{"compound": "Cu4SnPbTe6", "space_group": "Cm", "method": "vdW-DF2", "density of states within about 0.4 eV of the Fermi level [states/eV per atom]": 0.574}
{"compound": "ZrSiTe", "space_group": "P4/nmm", "method": "rVV10", "density of states within about 0.4 eV of the Fermi level [states/eV per atom]": 0.252, "highest zone-centre vibration of the computed cell [cm⁻¹]": 323.3}
{"compound": "Ti4Nb7Mo", "space_group": "I4/mmm", "method": "LDA", "density of states within about 0.4 eV of the Fermi level [states/eV per atom]": 1.530}
{"compound": "TiNbNi8Ga2", "space_group": "P-1", "method": "r²SCAN", "remark": "doubtful: the average over energy may be far from the value at the Fermi level itself, and can even change the other way", "density of states within about 0.4 eV of the Fermi level [states/eV per atom]": 0.650}
{"compound": "Sn4PbGeSi2", "space_group": "I-4", "method": "HSE", "density of states within about 0.4 eV of the Fermi level [states/eV per atom]": 0.028, "energy of mixing from Sn2GeSi and Sn2PbSi in the I-42d structure [meV/atom]": 15.18}
{"compound": "Sr4Ir2Pt2C3N", "space_group": "Fmmm", "method": "optB86b-vdW", "density of states within about 0.4 eV of the Fermi level [states/eV per atom]": 0.369}
{"compound": "MgHfPd2", "space_group": "Cmmm", "method": "SOGGA", "density of states within about 0.4 eV of the Fermi level [states/eV per atom]": 0.591}
{"compound": "Ca2AgAu3In2", "space_group": "P-4m2", "method": "r²SCAN", "density of states within about 0.4 eV of the Fermi level [states/eV per atom]": 0.364, "highest zone-centre vibration of the computed cell [cm⁻¹]": 200.7, "energy of mixing from CaAg2In and CaAu2In in the Fm-3m structure [meV/atom]": -4.707}
{"compound": "MnCrAlB2", "space_group": "C2/m", "method": "GGA-PBEsol", "density of states within about 0.4 eV of the Fermi level [states/eV per atom]": 0.472, "shear modulus (Hill average) [GPa]": 181.6, "Young's modulus (Hill average) [GPa]": 437.7, "highest zone-centre vibration of the computed cell [cm⁻¹]": 919.9, "energy of mixing from Mn2AlB2 and Cr2AlB2 in the Cmmm structure [meV/atom]": -8.949, "Poisson's ratio (Hill average)": 0.205}
{"compound": "TaNbPt2Pd8", "space_group": "C2/m", "method": "r2SCAN+SOC", "density of states within about 0.4 eV of the Fermi level [states/eV per atom]": 0.603}
{"compound": "BaZn", "space_group": "Cmcm", "method": "GGA-PBEsol", "density of states within about 0.4 eV of the Fermi level [states/eV per atom]": 0.914, "Drude plasma energy (mean over directions) [eV]": 2.743, "resistivity times mean free path, ρλ (mean over directions) [10⁻¹⁶ Ω m²]": 25.05, "energy relative to the CsCl type structure [meV/atom]": -15.16}
{"compound": "CdAu5Ag2", "space_group": "Immm", "method": "r2SCAN+SOC", "density of states within about 0.4 eV of the Fermi level [states/eV per atom]": 0.291}